Computed values

HSEsol gives InS₃Y₄ in I4/mmm, no. 139 a C33 of 213.7 GPa, a C44 of 34.86 GPa, a ν_VRH of 0.243, an aggregate compressional wave velocity V_P of 5.449 km s⁻¹, a transverse acoustic velocity v_T in polycrystalline form of 3.173 km s⁻¹ and a Debye temperature derived from elastic moduli of 370.5 K. DFT (r2SCAN) gives C₄MoV₃ in P4/mmm, no. 123 (remark: doubtful) a C33 of 682.3 GPa.